{"formula": "Mo3Nb2Ta(010) surface", "sg": "Cmmm, orthorhombic", "case": "9.2 Å film", "xc": "r2SCAN+rVV10", "DOS within ~0.2 eV of EF [states/eV per atom]": 0.723}
{"formula": "CuO2Sc", "case": "(11-20)-oriented film, about 10 Å thick", "xc": "HSEsol", "electron affinity [eV]": 1.42}